Calculated properties

We ran a learned potential, which relaxed it where DFT didn't on K2Nb6HSe6 [P-3] and found that its relaxed volume (MLIP only) is 22.20 Å³/atom, its formation energy from geometry optimization with a machine learning interatomic potential alone is -0.814 eV per atom and its MLIP hull distance at the MLIP-optimized geometry is 123 meV per atom. When Ge1 Rh1 Zr1 [#189] is calculated with a learned potential, which relaxed it where DFT didn't, the relaxed volume (MLIP only) is 16.36 Å³/atom, the formation energy from geometry optimization with a machine learning interatomic potential alone is -0.993 eV per atom and the MLIP hull distance at the MLIP-optimized geometry is 19 meV per atom. We ran a learned potential, which relaxed it where DFT didn't on Ca2 F2 O1 [#12] and found that its relaxed volume (MLIP only) is 14.06 Å³/atom, its formation energy from geometry optimization with a machine learning interatomic potential alone is -3.804 eV per atom and its MLIP hull distance at the MLIP-optimized geometry is 73 meV per atom. When Ba1 Te4 Y1 [#63] is calculated with a learned potential, which relaxed it where DFT didn't, the relaxed volume (MLIP only) is 35.19 Å³/atom, the formation energy from geometry optimization with a machine learning interatomic potential alone is -1.346 eV per atom and the MLIP hull distance at the MLIP-optimized geometry is 88 meV per atom.